Simulation summary

monoclinic C4HfSc2Ta in #10, neutral V_Sc (site 1 of 2), 32-atom cell, from the pure elements / r2SCAN / defect formation energy: 8.24 eV
Ga3AlN4 in Pmm2, neutral Ga-on-Al antisite, 32-atom cell, from the pure elements / r²SCAN+rVV10 / defect formation energy: 1.90 eV
cubic CaPd7 in #225, Au_Pd (next to 12 Pd), 1 in 28 / SCAN+rVV10 / density of states within about 0.4 eV of the Fermi level: 1.099 states/eV per atom
delafossite copper gallium oxide / HSE06 / lattice constant a: 2.984 Å / lattice constant c: 17.18 Å [experiment: a = 2.98 Å (delafossite)]
rhombohedral Cu2GaRuSc4 in #166 / BEEF-vdW (remark: doubtful: it includes the strain energy of another functional's geometry) / energy of formation: -0.48 eV per atom
orthorhombic Ge2Si2Ti5W(100) surface in #65, 5.3 Å film / HSEsol / work function: 3.95 eV
tetragonal Ti2ZnZr3(110) surface in #123, 6.4 Å film / r2SCAN / mean distance to the nearest neighbour: 2.867 Å / distance between the film's outermost nuclei: 4.470 Å / shortest distance between two atoms: 2.820 Å
orthorhombic IrTa in #51, Pb_Ir (site 2 of 2), 1 in 12 / r²SCAN+SOC / density of states within about 0.4 eV of the Fermi level: 0.713 states/eV per atom
tetragonal FeMoV2 in #123, Co_Fe, 1 in 8 / PET-OMat-S (machine-learned potential) / substitution energy: 0.09 eV
trigonal As2O6Ra(10-11) surface in #162, 7.0 Å film / PBEsol / surface energy: 0.41 J/m²
HgI2Cl in P1, Te substituting for I (site 3 of 4), 1 in 16 / r²SCAN+D4 / net spin moment of the cell: 1 μB / largest spin moment on one atom: 0.409 μB
monoclinic AuCl4K5 in #12 / PBEsol / lowest optical phonon at the zone centre (negative if imaginary): 39.51 cm⁻¹